First-principles data

SevenNet-l3i5 (machine-learned potential) gives Cr2FeRuN in P4/mmm (at 1.5 GPa) a cell volume per atom of 11 Å^3/atom.
optB88-vdW gives CoFeNi intermetallic in P3m1 a theoretical VBM–CBM gap of 0.0 eV.